DFT results

## SrPH (R3m, no. 160)
HSE06+D3 results
theoretical band gap: 1.40 eV

## ordered CuGa0.5Al0.5S2 (I-4, no. 82)
HSE results
theoretical band gap: 2.61 eV